Simulation summary

missing oxygen atom in amorphous In-Zn oxide with an In-to-Zn atomic ratio of 2:1, sample #6 (168 atoms), Fermi level at the CBM, relative to ½O₂ by HSE06 hybrid DFT (remark: a learned potential made the glass; not checked against measurements) → lowest defect formation energy over all sites, charge state +2 1.58 eV, lowest defect formation energy over all sites, charge state 0 2.29 eV
Sb diffusion in bulk fcc Cu by r2SCAN meta-GGA (remark: this method missed its lab check) → relative stability of substitutional Sb (energy above the lowest-energy Sb state there) 0.00 eV, relative energy of the substitutional Sb–vacancy pair on Cu sites, referenced to the most stable Sb state there 0.73 eV
TiCl(NH₂)⁺ → NH₂⁺ + TiCl (gas phase) by ωB97M-V//ωB97X-D3(BJ) (remark: not checked against measurements) → ΔE of dissociation at 0 K 7.96 eV
Si-N bond breaking by H₃PO₄(aq) in SiCN modeled as a Si(CH₃)(OH)₂-NHSiH₃ cluster, 3 additional explicit water molecules, 1 M etchant, associative mechanism by B3LYP-D4/C-PCM (remark: this method missed its lab check; ωB97M-V's Si-N barriers are far below those from measured etch rates) → Gibbs free energy rise ΔG (25 °C, between the two barrier-defining points of ωB97M-V) 41.9 kJ mol⁻¹
substrate-free HfO₂ film 8 cation layers thick, cut parallel to the (112) plane of the tetragonal P42/nmc crystal, indices for (a, b, c) = (3.6, 3.6, 5.2) Å, 1 HF(ads) per 36 Å² on each side by HSE06 on r2SCAN+rVV10 geometries (remark: not checked against measurements; it may have no barrier to the lower form; sensitive to the arrangement of H; only metastable) → absolute difference in E_vac between the top and bottom surfaces 0.00 eV, IP − IP_bare (each from the bulk valence band edge and averaged over both faces) 2.64 eV
amorphous form of InGaZnO₄, O atom (bonded to 2 In, 1 Ga and 1 Zn; to 1 In, 1 Ga and 2 Zn without the defect; 2.81 Å from the defect) at interstitial H (charge -1; as H on metal; nearest metals Zn at 1.6 Å, Zn at 1.7 Å, In at 3.2 Å, In at 3.2 Å and Ga at 3.3 Å) by HSE06 on r2SCAN geometries (remark: such values missed their lab check; a learned potential made the glass; usually not the lowest form at this charge) → C_Q(¹⁷O) 0.76 MHz
the reaction Mo(NH2)Br3* → Mo(HBr)(NH)Br2* on Mo/N-terminated β-Mo2N(001) by harmonic transition-state theory on r2SCAN+rVV10//rev-vdW-DF2 (remark: the same calculation in rev-vdW-DF2 missed its lab check on barriers; may include the slab's own magnetism) → log10 of the rate constant of the forward reaction in s⁻¹ at 200 °C -20.4, log10 of the rate constant of the forward reaction in s⁻¹ at 300 °C -14.3, log10 of the rate constant of the forward reaction in s⁻¹ at 400 °C -10.1
amorphous SiO₂ with 4.1 OH per 100 Å² of surface, reaction O-H* + Ru(acac)2(CO)2 → O-Ru(acac)(CO)2* + Hacac (Ru(acac)2(CO)2 = bis(acetylacetonato)dicarbonylruthenium) at a full inhibitor layer of acetic acid (bound by AcOH + OH* → C2H3O2* + H2O; 3.4 per nm²), less one molecule per cell,, 1.45 nm² supercell by optB88-vdW//r2SCAN+rVV10 (remark: not checked against measurements; one patch of a glass that a learned potential made; the slab has a lower form) → TS energy relative to separated reactants 0.06 eV, ΔE‡ (from the adsorbed state) 1.34 eV, shift of the transition-state energy by the inhibitor, inhibited less uninhibited surface, each at its best site 0.58 eV, reaction energy from the separated reactants to the adsorbed products -0.70 eV, ΔE_r for non-interacting reactants going to non-interacting products 0.44 eV
Si dangling bond with three Si back-bonds near the SiO₂/Si₀.₇₅Ge₀.₂₅(001) interface, the Si₀.₇₅Ge₀.₂₅ strained to Si, 0.8 Å into the Si0.75Ge0.25 from interface 2, total charge +1, reaction: Si-H → bare Si + H in a nearby bond by HISS + transition-state theory with a kT/h prefactor (remark: one path at one site in one model; the products have a lower arrangement; the same calculation in HSE06 missed its lab check) → log10 k_−1 (k_−1 in s⁻¹, reverse step, ZPE-corrected) at 125 °C 3.8, log10 k_−1 (k_−1 in s⁻¹, reverse step, ZPE-corrected) at 400 °C 7.7
MoOBr₂–MoSi₂(110) adsorption system (tetragonal substrate, molybdenum/silicon surface termination) by detailed balance with unit sticking on optB88-vdW//rev-vdW-DF2 (remark: the same calculation in rev-vdW-DF2 missed its lab check on binding energies) → log10(k_des/s⁻¹) at 200 °C -31.1, log10(k_des/s⁻¹) at 300 °C -22.3, log10(k_des/s⁻¹) at 400 °C -16.1
cubic diamond (C), substitutional Mg impurity (Mg_C), charge +1, spin 3/2, about Td symmetry, nucleus: C with 3 C at 1.49 Å and 1 Mg at 1.87 Å, with the most spin, mean of 4 alike by r2SCAN on HSE06 geometries → site spin magnetisation (Voronoi-cell integration) 0.432 electrons
aqueous cleavage of the Si-O bond of Si(OCH3)2(CH=CH2)-OCH3 by OH⁻, 3 additional explicit water molecules, 1 M etchant, associative mechanism by PBE0-D3(BJ)/SMD//B3LYP-D4 (remark: this method missed its lab check) → Gibbs free energy of association of the separated reactants into the reactant complex at 25 °C 34.1 kJ mol⁻¹, G_rel of the 1st TS (forming Si–O bond, 25 °C, zero at separated reactants) 75.6 kJ mol⁻¹, Gibbs free energy change for forming the intermediate adduct from the separated reactants at 25 °C 30.0 kJ mol⁻¹, free energy of the second transition state (Si–O bond breaking and hydrogen transfer) with respect to the isolated reactants at 25 °C 45.9 kJ mol⁻¹, relative Gibbs energy of the post-reaction complex (25 °C, separated reactants as zero) -14.5 kJ mol⁻¹
thermal (plasma-free) ALD of Mo on Mo(110), MoOCl₄ + CO chemistry, doses: 10 Pa for 2 s then 100 Pa for 10 s, with 5 s purges by a mean-field microkinetic model on optB88-vdW//rev-vdW-DF2 (worse than guessing on published processes) (remark: this model missed its lab check; saturation is unsure, as dense layers rebuild the surface; no growth of Mo, with solid MoCl2 favoured; that may be false, as this functional puts deposition too far uphill; not yet steady) → net GPC (Mo, 100 °C) 0.00 atoms/nm²
clean (110) surface of NiAl, C atom (bonded to 3 H and N; one of 3 alike) of intact adsorbed AlH3(NMe3), adsorbed at a surface density of 1.08 × 10¹⁴ per cm² by RPBE ΔSCF on r2SCAN+rVV10 geometries (remark: not checked against measurements; the hole is probably overscreened in this small cell; a charge-transfer final state, so the main line may lie higher) → core-level C 1s binding-energy shift (relative to C bonded to 3 H and N in gaseous AlH3(NMe3), after adding the adsorbate-free surface's work function) -0.32 eV
alpha-Al₂O₃, C dopant on an Al site (C_Al), charge +2, spin 1/2, about C1 symmetry, nucleus: O with 4 Al at 1.88 to 2.04 Å, 2.44 Å from the atom with the most spin by HSE06 hybrid DFT → principal component of A(¹⁷O) with the smallest absolute value 3.59 MHz, intermediate-magnitude principal value of the ¹⁷O hyperfine tensor 3.72 MHz, oxygen-17 hyperfine interaction tensor eigenvalue farthest from zero -77.6 MHz, A_iso^core(¹⁷O) 22.5 MHz
sinoite (Si₂N₂O), complex formed by an O-on-N antisite and a Si vacancy (O_N–V_Si), charge -2, spin 1/2, about C1 symmetry, nucleus: N with 2 Si at 1.63 to 1.64 Å, 2.93 Å from the atom with the most spin by PBEsol on HSE06 geometries → ¹⁴N isotropic hyperfine coupling constant 22.8 MHz, axial part b of the ¹⁴N hyperfine interaction (A∥ = a_iso + 2b) 3.95 MHz, e²Qq/h (¹⁴N) -1.26 MHz, site spin magnetisation (Voronoi-cell integration) 0.089 electrons
polar orthorhombic (Pca21) Hf0.5Zr0.5O2 with Sc on 12.5% of the cation sites and compensating vacancies on 3.12% of the O sites, (111) film at -2% biaxial strain, one quasi-random Hf14Zr14Sc4O62 cell by r2SCAN+rVV10 (remark: not checked against measurements; the polar phase is strongly distorted) → unit-cell edge length a 5.161 Å, cell length b 5.026 Å, c-axis length 5.066 Å
zinc-blende InAs, C dopant on an As site (C_As), q = -1, no scattering by free electrons or holes by PBEsol (partly with r2SCAN force constants) + T-matrix and Boltzmann transport (remark: the same calculation in r2SCAN missed its lab check on dopants that give free carriers; the defect's scattering is probably a little low; the host's gap nearly or wholly closes in this functional) → lattice heat conductivity for 1 × 10¹⁷ defects per cubic centimetre at room temperature 20.8 W m-1 K-1, lattice thermal conductivity κ_L (300 K, 1e18 defects/cm³) 20.7 W m-1 K-1, lattice thermal conductivity (LTC) with 1 × 10^19 defects/cm^3 at room temperature 19.9 W m-1 K-1, k_ph (300 K, defect conc. 1e20 cm⁻³) 15.4 W m-1 K-1, phonon heat conductivity for 1 × 10²¹ defects per cubic centimeter at room temperature 8.05 W m-1 K-1
the reaction CHC* → CH* + C* on Ru(0001) precovered with 3.9 CN per nm², 1.02 nm² cell by optB88-vdW//rev-vdW-DF2 (remark: not checked against measurements) → reaction energy for separately adsorbed reactants and products -0.09 eV
gaseous RuCl(CO)3, name: tricarbonylchlororuthenium by ωB97M-V without VV10//ωB97X-D3(BJ) (remark: not checked against measurements) → rotationally averaged electronic polarisability in the static limit 14.4 Å3
wurtzite-structure Al₀.₇₅Sc₀.₂₅N with 6.25% cation-site occupancy by silicon and 2.08% charge-compensating metal-site vacancies, (0001) film, ε_xx = ε_yy = -2%, single SQS cell (Al₃₂Sc₁₂Si₃N₄₈) by HSE06 on r2SCAN+rVV10 geometries (remark: this method missed its lab check) → theoretical E_g (counting any defect levels) 3.94 eV
isolated system of one neutral carbon atom and one neutral gallium atom, lowest electronic state found, relative to the separated-atom limit by scalar-relativistic CCSD(T) (remark: not checked against measurements) → two-body interaction energy at 0.9 Å separation 46.54 eV, two-body interaction energy at 1 Å separation 29.35 eV, two-body interaction energy at 1.1 Å separation 17.87 eV, two-body interaction energy at 1.2 Å separation 10.19 eV, two-body interaction energy at 1.3 Å separation 5.163 eV, two-body interaction energy at 1.4 Å separation 2.157 eV
chlorine interstitial (Cl_i) in amorphous In-Zn oxide with In:Zn = 1:2, charge -1, as a chloride ion, with Cl bonded to In at 2.64 Å, Zn at 2.82 Å, In at 2.89 Å by r2SCAN meta-GGA (remark: a learned potential made the glass) → largest harmonic vibrational wavenumber with only the defect atoms free to move 242 cm-1, net atomic charge of that Cl from Bader analysis -0.71 e
Al₃Ti (I4/mmm, no. 139), Cu dopant on a Ti site (Cu_Ti), D0₂₂ phase by r2SCAN + defect scattering theory (remark: not checked against measurements) → orientationally averaged specific residual resistivity (dilute limit) 44.0 μΩ cm per at.%, dilute-limit defect resistivity per at.% for current along a 39.7 μΩ cm per at.%, dilute-limit defect resistivity per at.% for current along c 52.4 μΩ cm per at.%
LiF(s) (Fm-3m), etch reaction LiF(s) + HI(g) → LiI(g) + HF(g) by RPBE//r2SCAN+rVV10 (remark: only r2SCAN+rVV10 has a lab check's verdict) → overall reaction energy per atom removed 1.91 eV
the C54 TiSi2(001) / 7 atomic planes of Ti-terminated rock-salt TiN(111) / C54 TiSi2(001) junction, listed from the bottom up, matched at 3:7:3 surface cells, strained by up to 3%, each crystal's close-packed rows turned from the last one's by 18° then 18°, with a the shortest axis and c the longest by LAK + Landauer transport (remark: the same calculation in r2SCAN missed its lab check on sharp joins of pure metals; an idealized interface) → resistance-area product 3.08 fΩ m², average electron reflection coefficient 62.7 %, areal Landauer conductance 0.2035 ×10¹⁵ S/m²
a-Ga-Zn-O (cation ratio Ga:Zn = 1:1), Zn atom (neighbours O at 1.96, 1.97, 1.99 and 2.01 Å; nearest metal Zn at 2.86 Å; 5.09 Å from the defect) at an O vacancy (charge +1; the missing O was bonded to 1 Ga and 3 Zn; nearest metals Ga at 1.9 Å, Zn at 2.5 Å, Zn at 2.6 Å, Zn at 2.7 Å and Ga at 3.6 Å) by LAK on r2SCAN geometries (remark: not checked against measurements; a learned potential made the glass; the isotropic part lacks core polarization; this form is never the stable one in HSE06) → isotropic ⁶⁷Zn hyperfine coupling constant 7.7 MHz, principal value of A(⁶⁷Zn) with the smallest magnitude 7.1 MHz, ⁶⁷Zn hyperfine tensor eigenvalue of second-largest magnitude 7.3 MHz, principal ⁶⁷Zn hyperfine coupling constant of largest magnitude 8.8 MHz
the aqueous cleavage of the In-As bond of In(OH)2(H2O)-AsH2 (a cluster model of InAs) by water, 3 further explicit waters, in pure water, hydrolysis by PBE0-D3(BJ)/SMD//B3LYP-D4 (remark: this method missed its lab check; includes the metal's uptake of water; the metal may hold too few waters) → Gibbs free energy of association of the separated reactants into the reactant complex at 25 °C -8.4 kJ mol⁻¹, free energy of TS1 (H transfer) relative to isolated reactants at 25 °C 79.6 kJ mol⁻¹, ΔG of INT relative to isolated reactants at 25 °C (bond uncleaved, no new non-water ligand on the metal) 44.7 kJ mol⁻¹, Gibbs free energy of TS2 (In–As bond cleavage) relative to the separated reactants at 25 °C 57.8 kJ mol⁻¹, relative Gibbs energy of the post-reaction complex (25 °C, separated reactants as zero) 48.8 kJ mol⁻¹
reaction of Si(OSiH₃)₃–OSiH₃ (model compound for SiO₂) with HF and the H₃O⁺ ion that cleaves the Si–O linkage in water, 3 more waters included explicitly, 1 mol dm⁻³ etchant with its components already associated, proceeds associatively by PBE0-D3(BJ)/SMD//B3LYP-D4 (remark: this method missed its lab check; in ωB97M-V/SMD it lies below a neighboring minimum, so is no barrier from that side) → free energy of the hydrogen-transfer transition state TS2 with respect to the isolated reactants at 25 °C 71.1 kJ mol⁻¹, Gibbs free energy of TS3 (Si-O bond cleavage) relative to the separated reactants at 25 °C 65.6 kJ mol⁻¹
a-In–Ga–Zn–O with cation ratio In:Ga:Zn = 2:1:2, O atom (bonded to 4 In and 1 Zn; 3.65 Å from the defect) at an O vacancy (charge +2; the missing O was bonded to 2 Ga and 1 Zn; nearest metals Zn at 2.1 Å, Ga at 2.3 Å, Ga at 2.8 Å, Zn at 3.1 Å and In at 3.1 Å) by r2SCAN meta-GGA (remark: not checked against measurements; a learned potential made the glass; without the cell's charged background, about 0.2 eV higher per unit of positive charge; with the core hole its sign may differ) → O 1s BE shift (initial state only) vs. mean O BE of the defect-free film -0.17 eV, O 1s BE shift (initial state only, same atom, defective minus pristine) -0.03 eV
gaseous Mo(N2), name: (dinitrogen)molybdenum by ωB97M-V//ωB97X-D3(BJ) → ionisation energy (vertical) 6.85 eV
gas-phase reaction Ta(NtBu)(NEt2)3 → Ta(NtBu)(NHEt)(NEt2)2 + C2H4 by transition-state theory on ωB97M-V//PBE0-D3(BJ) (remark: not checked against measurements) → log10 k∞ (s⁻¹) at 200 °C -17.7, log10 k∞ (s⁻¹) at 300 °C -12.2, log10 k∞ (s⁻¹) at 400 °C -8.4